Simulation summary

We ran HSE06 on a N atom occupying an O lattice site (NO) in periclase (magnesium monoxide) (M_tot = 1 μ_B at q = +2, M_tot = 2 μ_B at q = +1) (remark: one charge is never the lowest (negative U); a lower electronic state was found; such energies were too low in their lab check) and found that its vertical emission energy if radiative (electron capture at charge +2) is 0.78 eV and its vertical photoionization energy (hole release from charge +2) is 5.76 eV. We ran HISS on the C–vacancy complex (CO–VO) in monoclinic hafnium(IV) oxide (P2_1/c, No. 14) (on O bonded to 4 Hf at 2.20 Å on average and O bonded to 3 Hf at 2.08 Å on average, magnetization 1 μB per cell at charge -1 and 0 μB per cell at charge -2, not the lowest-energy form at charge -2) (remark: the host also self-traps holes; such values missed their lab check) and found that its vertical emission energy if radiative (hole capture at charge -2) is 4.60 eV. When the Ti–vacancy complex (TiSi–VN) in β-trisilicon tetranitride (3-fold Si-coordinated N site, mean distance 1.73 Å, total magnetic moment 0 μB for q = +3 and 1 μB for q = +2, metastable configuration for q = +2) is calculated with HISS (remark: it has rearranged away from the named sites; one charge is never the lowest (negative U); such values missed their lab check), the vertical emission energy if radiative (electron capture at charge +3) is 4.40 eV, the vertical photoionization energy (electron release from charge +2) is 5.95 eV, the vertical emission energy if radiative (hole capture at charge +2) is 0.67 eV and the vertical photoionization energy (hole release from charge +3) is 2.22 eV. We ran HSE06 on the Fe–vacancy complex (FeGa–VGa) in alpha-gallium mononitride (M_tot = 3 μ_B at q = +1, M_tot = 2 μ_B at q = 0) (remark: the spin is unsure; may be a broken-symmetry spin state; such energies were too low in their lab check) and found that its vertical emission energy if radiative (electron capture at charge +1) is 2.13 eV, its vertical photoionization energy (electron release from charge 0) is 2.98 eV, its vertical emission energy if radiative (hole capture at charge 0) is 0.24 eV and its vertical photoionization energy (hole release from charge +1) is 1.08 eV. We ran r2SCAN on the La–vacancy complex (LaZr–VO) in hafnium zirconate (Pc, No. 7) (O site, 1 Hf + 2 Zr neighbours at a mean 2.11 Å, net moment 0 μB at charge +1 and 1 μB at charge 0) (remark: the host also self-traps holes; such energies were too low in their lab check) and found that its vertical emission energy if radiative (hole capture at charge 0) is 2.11 eV and its vertical photoionization energy (hole release from charge +1) is 4.21 eV. We ran HSE06 on Sn on Si's site next to a vacancy of Si in α-quartz SiO2 (P3221) (net spin 1 μB at charge -1 and 0 μB at charge -2, in a metastable form at charge -2) (remark: the same atoms are lower as another defect; it has rearranged away from the named sites; such energies were too low in their lab check) and found that its vertical emission energy if radiative (electron capture at charge -1) is 2.12 eV, its vertical photoionization energy (electron release from charge -2) is 5.63 eV, its vertical emission energy if radiative (hole capture at charge -2) is 2.19 eV and its vertical photoionization energy (hole release from charge -1) is 5.70 eV. When Zn on Si's site next to interstitial F in diamond cubic Si (Fd-3m) (net spin 2 μB at charge +1 and 1 μB at charge 0) is calculated with DD-r2SCAN (remark: the spin is unsure; such values missed their lab check), the vertical emission energy if radiative (electron capture at charge +1) is 0.95 eV and the vertical photoionization energy (hole release from charge +1) is 0.19 eV. We ran HSE06 on an Ir atom occupying a Ga lattice site (IrGa) in β-gallium sesquioxide (C2/m, No. 12) (Ga sublattice position coordinated by 6 O atoms, mean separation 2.00 Å, total spin magnetization 2 μB (charge state +2), 1 μB (charge state +1)) (remark: the host also self-traps holes; such energies were too low in their lab check) and found that its vertical emission energy if radiative (hole capture at charge +1) is 0.31 eV and its vertical photoionization energy (hole release from charge +2) is 1.84 eV. When a Mn atom occupying an Al lattice site (MnAl) in alpha-aluminum(III) oxide (R-3c, No. 167) (M_tot = 4 μ_B at q = 0, M_tot = 5 μ_B at q = -1) is calculated with HSE06 (remark: such energies were too low in their lab check), the vertical emission energy if radiative (electron capture at charge 0) is 2.54 eV, the vertical photoionization energy (electron release from charge -1) is 5.85 eV, the vertical emission energy if radiative (hole capture at charge -1) is 2.26 eV and the vertical photoionization energy (hole release from charge 0) is 5.57 eV. When the Mg–vacancy complex (MgSi–VSi) in 4H-carborundum (both defects at cubic (k) sites of the Si sublattice, net magnetic moment 0 μB at q = 0 and 1 μB at q = -1, not the lowest-energy form but a metastable one at q = -1) is calculated with HISS (remark: the same atoms are lower as another defect; the spin is unsure; may be a broken-symmetry spin state; such values missed their lab check), the vertical emission energy if radiative (electron capture at charge 0) is 1.15 eV, the vertical photoionization energy (electron release from charge -1) is 2.10 eV, the vertical emission energy if radiative (hole capture at charge -1) is 1.58 eV and the vertical photoionization energy (hole release from charge 0) is 2.53 eV. We ran DD-r2SCAN on a Zn atom occupying a Ge lattice site (ZnGe) in rutile germanium(IV) oxide (M_tot = 3 μ_B at q = +1, M_tot = 2 μ_B at q = 0) (remark: such values missed their lab check) and found that its vertical emission energy if radiative (electron capture at charge +1) is 3.73 eV and its vertical photoionization energy (hole release from charge +1) is 1.27 eV. We ran r2SCAN on Sb on N's site in wurtzite AlN (P63mc) (net spin 0 μB at charge +4 and 1 μB at charge +3, in a metastable form at charge +3) (remark: one charge is never the lowest (negative U); the spin is unsure; a lower electronic state was found; an unsure charge correction; one charge would lose its carrier to a band; such energies were too low in their lab check) and found that its vertical emission energy if radiative (electron capture at charge +4) is 3.73 eV and its vertical photoionization energy (hole release from charge +4) is 1.17 eV.